{"formula": "C6H16Br4CuN2", "sg": "P-1", "xc": "r2SCAN+rVV10", "heat of formation [eV/atom]": -0.30}
{"formula": "RbSmGeS4", "sg": "P21/m", "xc": "r2SCAN+rVV10 shifted to the HSE06 gap", "remark": "4f levels left out", "energy at which direct absorption first reaches 1 per micrometre [eV]": 3.66, "calculated absorption edge offset above E_g [eV]": 0.54, "energy at which direct absorption first reaches 10 per micrometre [eV]": 4.22, "α at 589 nm (direct transitions only) [per μm]": 0.00, "ideal PCE at 0.5 μm absorber thickness (direct transitions only) [%]": 0.8}